Simulation summary

Compound	Symmetry	Case	Theory	Remark	⁶⁷Zn Fermi contact parameter a [MHz]	Zn-67 anisotropic HFCC A_dip (A∥ = A_iso + 2A_dip) [MHz]
wurtzite zinc monoxide	-	palladium substituting for zinc, charge +2, spin 1, about C3v symmetry, nucleus: Zn with 4 O at 1.92 to 2.06 Å, 3.02 Å from the atom with the most spin, mean of 3 alike	HSE06 hybrid DFT	the isotropic part lacks core polarization	-2.78	0.06
hexagonal lanthanum sesquioxide	P-3m1	zinc substituting for lanthanum, charge -2, spin 1/2, about Cs symmetry, nucleus: Zn with 3 O at 2.13 to 2.14 Å, part of the defect and with the most spin	r2SCAN on HSE06 geometries	this charge is never the stable one; the isotropic part lacks core polarization	887	9.36